Computed values

| Crystal | Symmetry | Case | Method | Result |
|---|---|---|---|---|
| InSbSe | Pm, No. 6 | at T = 300 K | r2SCAN+rVV10 | median speed (heat carriers along the best direction) 1.2 km/s; median lifetime (heat carriers along the best direction) 26 ps |
| CuAl3As2Se2 | P-4m2, No. 115 | at T = 300 K | r²SCAN | median speed (heat carriers along the best direction) 2.0 km/s; median lifetime (heat carriers along the best direction) 27 ps |
| Ba2YGaTe5 (barium yttrium gallium telluride) | Cmc2_1, No. 36 | at T = 300 K | r2SCAN+rVV10 | median speed (heat carriers along the best direction) 1.2 km/s; median lifetime (heat carriers along the best direction) 12 ps |
| KBS2O8 | P4/ncc | at 600 K | r²SCAN | median speed (heat carriers along the best direction) 2.7 km/s; median lifetime (heat carriers along the best direction) 1.1 ps |
| BaSrCu2O4 (barium strontium copper oxide) | Amm2, No. 38 | at T = 600 K | r²SCAN | median speed (heat carriers along the best direction) 2.1 km/s; median lifetime (heat carriers along the best direction) 2.2 ps |
| Pd(SeO3)2 | P2_1/c, No. 14 | at T = 300 K | r²SCAN | median speed (heat carriers along the best direction) 2.2 km/s; median lifetime (heat carriers along the best direction) 24 ps |
| 3R-WS2 | R3m | at 600 K | r2SCAN+rVV10 | median speed (heat carriers along the worst direction) 1.1 km/s; median lifetime (heat carriers along the worst direction) 41 ps |
| In2TeSe2 | C2/m, No. 12 | at T = 300 K | r2SCAN+rVV10 | median speed (heat carriers along the best direction) 1.5 km/s; median lifetime (heat carriers along the best direction) 5.4 ps |